1. bare (0001)-oriented ruthenium surface, surface Ru atom (bonded to 9 Ru, and to Xe of the adsorbate; level with the adsorbate-free surface's top heavy atom) beside reacted XeF2 (split into Xe (on Ru) and 2 × F (on Ru)), surface concentration Γ = 0.99 nm⁻²: r2SCAN on r2SCAN+rVV10 geometries (remark: other products may be lower) initial-state Bader charge of Ru (no core hole) -0.01 e, Bader atomic charge q(Ru) in the core-hole final state, hole charge counted -0.28 e
2. clean (110)-oriented RuAl surface, surface Ru atom (bonded to 6 Al and 4 Ru, and to S of the adsorbate; 0.1 Å above the adsorbate-free surface's top heavy atom; one of 2 alike) beside intact adsorbed H2S, surface concentration Γ = 1.00 nm⁻²: r2SCAN on r2SCAN+rVV10 geometries (remark: at best metastable, as a reacted form is lower) initial-state Bader charge of Ru (no core hole) -1.55 e, Bader atomic charge q(Ru) in the core-hole final state, hole charge counted -1.41 e
3. single Ru atom on freestanding graphene containing a C monovacancy at 2% biaxial tension, at its landing site: r2SCAN+rVV10 Q<sub>B</sub>(Ru) 0.64 e, Hirshfeld magnetic moment of Ru 0.00 μB, total spin moment of the cell 0 μB, d<sub>min</sub>(Ru–C) 1.87 Å
4. cubic TiC (No. 225), Ru<sub>Ti</sub> defect: r²SCAN net Bader charge of ruthenium 0.82 e, magnetic moment on the Ru atom 0.0 μB, relaxation volume -1.5 Å^3, d<sub>min</sub>(Ru-C) 2.18 Å
5. single interstitial Ru atom in a-Zn<sub>2</sub>SiO<sub>4</sub>, charge state q = +3, lowest-energy site per supercell, averaged over supercells: r²SCAN (remark: a learned potential made the glass) Q<sub>B</sub>(Ru) 1.58 e, total spin moment of the cell 1 μB
6. single interstitial Ru atom in a-HfAl<sub>2</sub>O<sub>5</sub>, q = 0, cell-to-cell mean: r²SCAN (remark: a learned potential made the glass) Q<sub>Bader</sub>(Ru) at the initial minimum of the migration path 0.24 e, net spin moment at the initial site of the migration path 0 μB, d<sub>NN</sub>(Ru) in the initial state of migration 2.01 Å, lattice strain energy of the amorphous network before the migration jump 2.71 eV
7. one Ru atom on free-standing monolayer 1H-MoTe2 with two Te vacancies, one in each face and as close as they can be, where it lands: r2SCAN+rVV10 Q<sub>B</sub>(Ru) -0.44 e, Hirshfeld magnetic moment of Ru 0.00 μB, total spin moment of the cell 0 μB, d<sub>min</sub>(Ru–Mo) 2.36 Å
8. single interstitial Ru atom in a-Si<sub>4</sub>O<sub>5</sub>N<sub>2</sub>, charge state q = +2, lowest-energy site per supercell, averaged over supercells: r²SCAN (remark: a learned potential made the glass) Q<sub>B</sub>(Ru) 0.98 e, total spin moment of the cell 3 μB
9. an extra Ru atom in amorphous WN, relaxed from the largest voids, mean over sites: r²SCAN (remark: a learned potential made the glass) QTAIM charge of Ru at the saddle point of the hop with the smallest migration barrier 0.39 e, atoms-in-molecules (AIM) volume of Ru at the saddle of the easiest diffusion jump 15.0 Å^3, Ru magmom at the transition state of the easiest hop 0.0 μB, nearest-neighbor distance of Ru at the saddle point of the lowest-barrier hop 1.98 Å